formula & space group & functional & result \\
\hline
CaAlSn & P6$_{3}$/mmc & r²SCAN & ε$_{2}$^inter(0.5 eV) 1.2; ε$_{2}$^inter(0.75 eV) 1.1; ε$_{2}$^inter(1 eV) 4.7; ε$_{2}$^inter(1.25 eV) 8.0; ε$_{2}$^inter(1.5 eV) 14; ε$_{2}$^inter(2 eV) 29 \\
Co2CrAl & Fm-3m & r²SCAN & ε$_{2}$^inter(0.5 eV) 61; ε$_{2}$^inter(0.75 eV) 44; ε$_{2}$^inter(1 eV) 25; ε$_{2}$^inter(1.25 eV) 16; ε$_{2}$^inter(1.5 eV) 15; ε$_{2}$^inter(2 eV) 19 \\
Ti$_{2}$W & P-3m1 & r²SCAN & ε$_{2}$^inter(0.5 eV) 77; ε$_{2}$^inter(0.75 eV) 73; ε$_{2}$^inter(1 eV) 56; ε$_{2}$^inter(1.25 eV) 39; ε$_{2}$^inter(1.5 eV) 25; ε$_{2}$^inter(2 eV) 15 \\
Ta$_{2}$WMo & P4/mmm & r²SCAN & ε$_{2}$^inter(0.5 eV) 40; ε$_{2}$^inter(0.75 eV) 29; ε$_{2}$^inter(1 eV) 25; ε$_{2}$^inter(1.25 eV) 25; ε$_{2}$^inter(1.5 eV) 25; ε$_{2}$^inter(2 eV) 15 \\
Nd$_{2}$Ni$_{7}$P$_{4}$ & Pmn2$_{1}$ & r²SCAN & ε$_{2}$^inter(0.5 eV) 76; ε$_{2}$^inter(0.75 eV) 42; ε$_{2}$^inter(1 eV) 31; ε$_{2}$^inter(1.25 eV) 27; ε$_{2}$^inter(1.5 eV) 21; ε$_{2}$^inter(2 eV) 14 \\
Ca$_{3}$ZnAl & Cmcm & r²SCAN & ε$_{2}$^inter(3 eV) 6.4; ε$_{2}$^inter(5 eV) 3.2 \\
Nb$_{3}$CuN & Cmcm & r²SCAN & ε$_{2}$^inter(3 eV) 16; ε$_{2}$^inter(5 eV) 11 \\
TiRhIrGe & I-4m2 & r²SCAN & ε$_{2}$^inter(0.5 eV) 44; ε$_{2}$^inter(0.75 eV) 29; ε$_{2}$^inter(1 eV) 22; ε$_{2}$^inter(1.25 eV) 26; ε$_{2}$^inter(1.5 eV) 22; ε$_{2}$^inter(2 eV) 25 \\
Ca$_{4}$RuIn & C2/c & r²SCAN & ε$_{2}$^inter(3 eV) 7.2; ε$_{2}$^inter(5 eV) 3.3 \\
Ti$_{3}$O & P-31c & r²SCAN & ε$_{2}$^inter(3 eV) 15; ε$_{2}$^inter(5 eV) 6.8 \\
BaLaPd$_{2}$Ga$_{2}$ & P-3m1 & r²SCAN & ε$_{2}$^inter(0.5 eV) 68; ε$_{2}$^inter(0.75 eV) 58; ε$_{2}$^inter(1 eV) 33; ε$_{2}$^inter(1.25 eV) 19; ε$_{2}$^inter(1.5 eV) 14; ε$_{2}$^inter(2 eV) 8.0 \\
Hf$_{4}$FeAl & P4/mcc & r²SCAN & ε$_{2}$^inter(0.5 eV) 91; ε$_{2}$^inter(0.75 eV) 46; ε$_{2}$^inter(1 eV) 32; ε$_{2}$^inter(1.25 eV) 28; ε$_{2}$^inter(1.5 eV) 23; ε$_{2}$^inter(2 eV) 16 \\
YMg2Sn & P4/mmm & r²SCAN & ε$_{2}$^inter(0.5 eV) 20; ε$_{2}$^inter(0.75 eV) 21; ε$_{2}$^inter(1 eV) 21; ε$_{2}$^inter(1.25 eV) 19; ε$_{2}$^inter(1.5 eV) 17; ε$_{2}$^inter(2 eV) 17 \\
Sr$_{2}$PdPt$_{3}$Bi$_{4}$ & P-4m2 & r2SCAN+rVV10 & ε$_{2}$^inter(0.5 eV) 82; ε$_{2}$^inter(0.75 eV) 40; ε$_{2}$^inter(1 eV) 22; ε$_{2}$^inter(1.25 eV) 20; ε$_{2}$^inter(1.5 eV) 18; ε$_{2}$^inter(2 eV) 11 \\
Ba$_{2}$YMg$_{2}$Bi$_{4}$ & C2/m & r2SCAN+rVV10 & ε$_{2}$^inter(0.5 eV) 3.1; ε$_{2}$^inter(0.75 eV) 2.4; ε$_{2}$^inter(1 eV) 3.0; ε$_{2}$^inter(1.25 eV) 3.8; ε$_{2}$^inter(1.5 eV) 4.8; ε$_{2}$^inter(2 eV) 12 \\
AgAuSe2 & P21/c & r²SCAN & ε$_{2}$^inter(0.5 eV) 6.2; ε$_{2}$^inter(0.75 eV) 9.4; ε$_{2}$^inter(1 eV) 34; ε$_{2}$^inter(1.25 eV) 25; ε$_{2}$^inter(1.5 eV) 14; ε$_{2}$^inter(2 eV) 12 \\